First-principles data

## monoclinic Na₄B₅C₅ [Cm, No. 8]
r²SCAN results
mass density: 2.41 g/cm^3
signed distance to the hull of all other phases (positive above): 47 meV/atom
atomization energy per atom: 5.34 eV atom⁻¹
DOS at EF: 0.19 per eV per atom